orthorhombic In2Fe2SbTe3 [Imm2] by r2SCAN meta-GGA => magnetic moment 0.80 μB/atom